Simulation summary

- MgAg₃ (space group I4/mmm, no. 139), (100) face, film 10.2 angstroms in thickness: revPBE+D3(BJ) density of states within about 0.2 eV of the Fermi level 0.379 states/eV per atom
- Li (space group Im-3m), (110) surface, 9.7 Å film: PBE+D3(BJ) density of states within about 0.2 eV of the Fermi level 0.482 states/eV per atom
- Pd₂BC₂ (space group I4/mmm, no. 139), (110) face, film 8.2 angstroms in thickness: PBE density of states within about 0.2 eV of the Fermi level 0.415 states/eV per atom
- dimolybdenum nitride (Mo₂N) (space group R-3m, no. 166): PBEsol density of states within about 0.2 eV of the Fermi level 0.555 states/eV per atom, mean Fermi velocity 4.209 10⁵ m/s